{"compound": "Sn substituting for Al at the Σ3 (112)[1-10] symmetric tilt grain boundary in CsCl-type RuAl", "system": "boundary loaded with 1.15 solute atoms per nm²", "method": "RPBE", "remark": "not checked against measurements", "segregation energy relative to the equivalent site in bulk RuAl (negative if bound), most stable site [eV]": -0.12}